OH-terminated α-cristobalite SiO2(101) bearing 4.9 single Si–OH groups per square nanometer, Cl atom (in Cl3H3HfO4Ta; bonded to Hf; accepting an H bond from O; one of 3 alike) of the adsorbed product of the step Ta-O-H* + HfCl4 → Ta-O-HfCl3* + HCl (earlier: TaCl5 binds at O-H and loses Cl as HCl, then H2O replaces the grafted group's Cl with OH, releasing HCl (four times)), adsorption density 0.61 nm⁻² by r²SCAN on r²SCAN+rVV10 geometries (remark: the product may have lower forms) => initial-state Bader charge of Cl (no core hole) -0.66 e, Cl Bader charge (core-hole state, incl. hole charge) 0.07 e, screening electrons gained by the adsorbate with the core hole (Bader count, which overstates charge transfer) 0.09, difference between the highest and lowest initial-state Cl 2p3/2 shifts of like atoms 0.17 eV
hR6-CaSi2 by r²SCAN+SOC (remark: not checked against measurements) => (ρ₀λ)_a, constant mean free path 37.6 ×10⁻¹⁶ Ω m², resistivity–mean free path product for transport along c, constant-λ approximation 78.0 ×10⁻¹⁶ Ω m², directionally averaged resistivity–mean free path product, constant-λ approximation 45.5 ×10⁻¹⁶ Ω m²
gas-phase dissociative electron attachment e⁻ + Me2CO → CH3CO + CH3⁻, parent molecule: acetone by r²SCAN-D4//ωB97X-D3(BJ) (remark: not checked against measurements) => thermodynamic energy threshold E_thr at 0 K 3.43 eV
Al(CH3)F2_ad → Al(CH3)F_ad + F_ad on Al-terminated γ-TiAl (110) by rev-vdW-DF2 => Al–F distance in the transition state, breaking bond 3.16 Å, magnitude of the TS imaginary frequency with the slab atoms held fixed 113 cm⁻¹, q_Bader(ads) at the TS -1.46 e, ZPE(TS) − ZPE(reactant state) -0.02 eV
near-interface O vacancy with added NH, for a-SiO2 on a-InGaZnO4, a-InGaZnO4 side of interface 1, d = 0.8 Å by r²SCAN (remark: one site in one model; this method missed its lab check) => N–H interatomic distance, q = +2 1.029 Å, ν̃_harm(N-H), charge state +2 3281 cm⁻¹, fundamental N-H stretch frequency (anharmonic), charge state +2 3092 cm⁻¹, harmonic ω(N-D) at charge state +2 2397 cm⁻¹, anharmonic fundamental N–²H stretch wavenumber, charge state +2 2297 cm⁻¹
the gas-phase dissociative electron attachment e⁻ + SiHFBr2 → SiFBr2 + H⁻ by r²SCAN-D4//ωB97X-D3(BJ) (remark: not checked against measurements) => thermodynamic energy threshold E_thr at 0 K 2.99 eV
Ir(111), with a quarter layer of O in fcc hollows (2×2), surface O atom (bonded to Ir, and to C and Ga of the adsorbate; 1.0 Å above the adsorbate-free surface's top heavy atom) beside reacted GaEt3 (split into C2H5Ga (on Ir and O), C2H5 (on O) and C2H5 (on Ir)), coverage 0.98 per nm² by r²SCAN+rVV10 (remark: other products may be lower) => internuclear distance of the oxygen-iridium bond 2.16 Å, interatomic distance of the O-C bond (substrate to adsorbate) 1.43 Å, interatomic distance of the O-Ga bond (substrate to adsorbate) 1.94 Å
cubic W (space group Im-3m), stretched along [100] with all other stress components relaxed to a constant 4 GPa hydrostatic pressure, stress and strain in excess of their hydrostatic values by PBEsol => true stress at 13.6% elongation 30.9 GPa, true stress at 15% elongation 30.6 GPa, true stress at 17.5% elongation 28.9 GPa